Computed values

MS2 predicts that a (11-20)-oriented AlB2P3 surface (P3m1, trigonal) (8.5 Å film) has an ionization energy of 5.45 eV. PBEsol gives a (11-20)-oriented ordered TlCl0.5Br0.5 surface (R-3m, rhombohedral) (9.1 Å film) an ionization energy of 5.50 eV. PBEsol predicts that the (11-20) surface of GaAlNAs (P3m1) (7.0 Å film) has an ionization energy of 4.90 eV. HSE06 gives an isolated sheet of HfSn2SSe5 an ionization energy of 6.39 eV. HSE06@PBE gives a film, in (11-20) orientation, of In2GaAs3 (about 11 Å thick ({110} on the underlying cubic axes), with N for the outermost As) an ionization energy of 5.15 eV. PBE gives an isolated sheet of Ge10SiCP12 an ionization energy of 5.54 eV. PBEsol gives the (100) surface of Ga2AlAs2Sb (Imm2) (8.4 Å film) an ionization energy of 4.82 eV. PBEsol gives the (11-20) surface of In2GaSb3 (P3m1) (6.8 Å film) an ionization energy of 4.62 eV. PBE+D3 gives a (010)-oriented BaSnS2 surface (P2_1/c, monoclinic) (18.0 Å film) an ionization energy of 3.59 eV. r2SCAN predicts that a (100)-oriented ordered GaP0.4As0.6 surface (Imm2, orthorhombic) (3.9 Å film) has an ionization energy of 5.61 eV. revPBE+D3 gives the (100) surface of Ga2PAs (Pmn21) (5.9 Å film) an ionization energy of 5.05 eV. vdW-DF2 gives a (001)-oriented scheelite LuVO4 surface (8.2 Å film) an ionization energy of 7.65 eV. HSE06 predicts that an isolated sheet of Sb2Te3 (R-3m, rhombohedral) (2 layers) has an ionization energy of 4.83 eV. r2SCAN+rVV10 gives a (110)-oriented ordered K0.5Rb0.5Au surface (Fm-3m, cubic) (11.6 Å film) an ionization energy of 3.60 eV. LDA predicts that a (110)-oriented ordered HgSe0.5Te0.5 surface (Pmc2_1, orthorhombic) (7.8 Å film) has an ionization energy of 5.27 eV. RPBE gives a (100)-oriented AgO4I surface (I-42m, tetragonal) (7.8 Å film) an ionization energy of 6.38 eV.